DFT results

r²SCAN run on Y2O2(SeO4) (space group I41/acd) finished: m_e* (DOS) = 0.80 m₀, conduction-band effective DOS at room temperature = 1.8e+19 cm⁻³, energy separation between the two lowest conduction bands = 0.21 eV, hole effective mass = 2.2 m₀, valence-band density-of-states effective mass = 8.3 m₀, effective density of states at the valence band edge at room temperature = 6e+20 cm⁻³